DFT results

HSE06 predicts that Ga2B2As3Sb (space group No. 160) has an atomic volume of 19.2 A^3/atom. PBEsol predicts that KLiMgSe2 (space group No. 119) has a static dielectric constant ε_0 of 11.1. BEEF-vdW predicts that VNb3C2P2 (space group P3m1) has a density of states within about 0.2 eV of the Fermi energy of 0.396 states/eV per atom. PBEsol predicts that Gd3PdRh5In3 (space group No. 44) has a mass per unit volume of 11.04 g/cc, a mean nearest-neighbour distance of 2.842 Å, a unit cell dimension a of 4.697 Å, a b lattice parameter of 14.10 Å, a unit-cell parameter c of 6.528 Å and an average distance from Pd to its 8 nearest neighbors of 2.875 Å.